At the CCSD(T)//ωB97X-D3(BJ) level, the gas-phase dissociative ionization e⁻ + BuPO3H2 → CH3CH2CH2CH2P(O)OH⁺ + OH + 2 e⁻ (parent molecule: butylphosphonic acid) (remark: not checked against measurements) shows a 0 K thermochemical limit for the reaction of 12.27 eV.
At the r2SCAN-D4//ωB97X-D3(BJ) level, the gas-phase ion-pair formation e⁻ + WPhCl5 → WCl5⁻ + Ph⁺ + e⁻ (remark: not checked against measurements) shows a 0 K thermochemical limit for the reaction of 6.64 eV.
At the PBE0-D3(BJ)//ωB97X-D3(BJ) level, the gas-phase dissociative ionization e⁻ + GaH(NMe2) → Ga(NMe2)⁺ + H + 2 e⁻ (remark: not checked against measurements) shows a 0 K thermochemical limit for the reaction of 8.59 eV.
According to B2GP-PLYP-D3(BJ)//ωB97X-D3(BJ), the gas-phase dissociative ionization e⁻ + SiMe2(iPr) → SiMe(iPr)⁺ + CH3 + 2 e⁻ (remark: not checked against measurements) has a 0 K thermochemical limit for the reaction of 10.14 eV.
According to PBE0-D3(BJ)//ωB97X-D3(BJ), the gas-phase dissociative ionization e⁻ + NHCl2 → NCl2 + H⁺ + 2 e⁻ (remark: not checked against measurements) has a 0 K thermochemical limit for the reaction of 16.81 eV.
According to B2GP-PLYP-D3(BJ)//ωB97X-D3(BJ), the gas-phase ion-pair formation e⁻ + HfCp2(OH)2 → HfCp(OH)2⁺ + Cp⁻ + e⁻ (remark: not checked against measurements) has a 0 K thermochemical limit for the reaction of 7.84 eV.
At the CCSD(T)//ωB97X-D3(BJ) level, the electron-induced loss of a singly charged chlorine cation from gas-phase MoO₂ClBr leaving neutral MoO₂Br and 2 free electrons (remark: not checked against measurements; some of this molecule's thresholds have a large triples correction) shows a 0 K thermochemical limit for the reaction of 17.09 eV.
At the PBE0-D3(BJ)//ωB97X-D3(BJ) level, the gas-phase dissociative electron attachment e⁻ + GeMe(OH) → GeMe⁻ + OH (remark: not checked against measurements) shows a 0 K thermochemical limit for the reaction of 3.42 eV.
According to ωB97M-V//ωB97X-D3(BJ), the gas-phase dissociative ionization e⁻ + n-C6H14 → CH3CH2CHCH2CH2CH3⁺ + H + 2 e⁻ (parent molecule: hexane) has a 0 K thermochemical limit for the reaction of 11.03 eV.
At the ωB97M-V//ωB97X-D3(BJ) level, the gas-phase dissociative electron attachment e⁻ + tmeda → (CH3)2NCH2CH2 + NMe2⁻ (parent molecule: tetramethylethylenediamine) (remark: not checked against measurements) shows a 0 K thermochemical limit for the reaction of 2.80 eV.
At the CCSD(T)//ωB97X-D3(BJ) level, the gas-phase dissociative ionization e⁻ + SnMeEt → SnMe + C2H5⁺ + 2 e⁻ (remark: not checked against measurements) shows a 0 K thermochemical limit for the reaction of 10.29 eV.
At the B2GP-PLYP-D3(BJ)//ωB97X-D3(BJ) level, the gas-phase dissociative ionization e⁻ + SnMe2F2 → SnMeF2 + CH3⁺ + 2 e⁻ (remark: not checked against measurements) shows a 0 K thermochemical limit for the reaction of 12.66 eV.
At the CCSD(T)//ωB97X-D3(BJ) level, the electron-induced dipolar dissociation of gaseous SiOCl(OH) into O⁻ and SiCl(OH)⁺ (remark: not checked against measurements) shows a 0 K thermochemical limit for the reaction of 13.59 eV.
At the B2GP-PLYP-D3(BJ)//ωB97X-D3(BJ) level, the gas-phase dissociative electron attachment e⁻ + Nb(NMe2) → Nb + NMe2⁻ (remark: not checked against measurements) shows a 0 K thermochemical limit for the reaction of 3.12 eV.
According to ωB97M-V//ωB97X-D3(BJ), the gas-phase dissociative ionization e⁻ + Cu(acac)(CO) → Cu(acac) + CO⁺ + 2 e⁻ (acac: acetylacetonato) (remark: not checked against measurements) has a 0 K thermochemical limit for the reaction of 15.61 eV.
According to B2GP-PLYP-D3(BJ)//ωB97X-D3(BJ), the gas-phase dissociative ionization e⁻ + RuCpH → RuCp + H⁺ + 2 e⁻ (remark: not checked against measurements) has a 0 K thermochemical limit for the reaction of 16.75 eV.
According to B2GP-PLYP-D3(BJ)//ωB97X-D3(BJ), the gas-phase dissociative electron attachment e⁻ + triaz → CH3CHNNNCH(CH3)2 + CH3⁻ (parent molecule: the neutral radical of the 1,3-diisopropyltriazenido ligand) (remark: not checked against measurements) has a 0 K thermochemical limit for the reaction of 1.02 eV.
At the B2GP-PLYP-D3(BJ)//ωB97X-D3(BJ) level, the NF + Br⁻ channel of DEA to gaseous NFBr (remark: not checked against measurements) shows a 0 K thermochemical limit for the reaction of -1.90 eV.
At the r2SCAN-D4//ωB97X-D3(BJ) level, the gas-phase DEA pathway from Ca(O₂CH)₂ to the fragment anion O₂CH⁻ and its neutral counterpart Ca(O₂CH) (remark: not checked against measurements) shows a 0 K thermochemical limit for the reaction of 2.30 eV.
At the ωB97M-V//ωB97X-D3(BJ) level, the gas-phase dissociative ionization e⁻ + Ru(C6H6)(chd) → Ru(C6H6)⁺ + chd + 2 e⁻ (chd: 1,3-cyclohexadiene) (remark: not checked against measurements) shows a 0 K thermochemical limit for the reaction of 9.53 eV.
At the r2SCAN-D4//ωB97X-D3(BJ) level, the gas-phase ion-pair formation e⁻ + RuF2 → RuF⁺ + F⁻ + e⁻ (remark: not checked against measurements) shows a 0 K thermochemical limit for the reaction of 10.31 eV.
According to r2SCAN-D4//ωB97X-D3(BJ), the gas-phase dissociative ionization e⁻ + NbEtCl4 → NbCl4 + C2H5⁺ + 2 e⁻ (remark: not checked against measurements) has a 0 K thermochemical limit for the reaction of 9.80 eV.
At the r2SCAN-D4//ωB97X-D3(BJ) level, dissociative attachment (e + SnO → Sn⁻ + O, gas phase) (remark: not checked against measurements) shows a 0 K thermochemical limit for the reaction of 4.08 eV.
According to ωB97M-V//ωB97X-D3(BJ), the gas-phase dissociative electron attachment e⁻ + WCp(CO)(NO) → WCp(CO)⁻ + NO (remark: not checked against measurements; far from the other functionals; a ground state's spin is unsure; spin-contaminated) has a 0 K thermochemical limit for the reaction of 2.60 eV.
At the r2SCAN-D4//ωB97X-D3(BJ) level, the Br-loss channel forming CCl₂I⁻ in DEA to gaseous CCl₂BrI (remark: not checked against measurements) shows a 0 K thermochemical limit for the reaction of -0.06 eV.
According to ωB97M-V//ωB97X-D3(BJ), the gas-phase dissociative electron attachment e⁻ + SnF4(PMe3) → SnF3(PMe3) + F⁻ (remark: not checked against measurements) has a 0 K thermochemical limit for the reaction of 1.54 eV.
At the r2SCAN-D4//ωB97X-D3(BJ) level, the gas-phase dissociative electron attachment e⁻ + TaMeCl4 → TaCl4⁻ + CH3 (remark: not checked against measurements; a ground state's spin is unsure) shows a 0 K thermochemical limit for the reaction of 0.56 eV.
At the B2GP-PLYP-D3(BJ)//ωB97X-D3(BJ) level, the gas-phase dissociative electron attachment e⁻ + ZrCl(OMe)3 → Zr(OMe)3 + Cl⁻ (remark: not checked against measurements) shows a 0 K thermochemical limit for the reaction of 1.71 eV.
According to B2GP-PLYP-D3(BJ)//ωB97X-D3(BJ), the gas-phase ion-pair formation e⁻ + CHF=CF → C2HF⁺ + F⁻ + e⁻ (parent molecule: 1,2-difluorovinyl radical) (remark: not checked against measurements) has a 0 K thermochemical limit for the reaction of 10.01 eV.
At the PBE0-D3(BJ)//ωB97X-D3(BJ) level, the gas-phase ion-pair formation e⁻ + MnO2Cl → MnOCl⁺ (rearranged) + O⁻ + e⁻ (remark: not checked against measurements; a ground state's spin is unsure) shows a 0 K thermochemical limit for the reaction of 11.88 eV.
At the CCSD(T)//ωB97X-D3(BJ) level, the gas-phase dissociative ionization e⁻ + AlH2(nBu) → AlH2 + nBu⁺ (rearranged) + 2 e⁻ (remark: not checked against measurements) shows a 0 K thermochemical limit for the reaction of 10.46 eV.
According to B2GP-PLYP-D3(BJ)//ωB97X-D3(BJ), the gas-phase ion-pair formation e⁻ + SiF3(dmp) → SiF3⁻ + dmp⁺ (rearranged) + e⁻ (dmp: 3-dimethylaminopropyl) (remark: not checked against measurements) has a 0 K thermochemical limit for the reaction of 6.91 eV.